Simulation summary

With HISS, we obtain for Mo3CAs in Cmcm a DOS within ~0.4 eV of E_F of 0.523 states/eV per atom.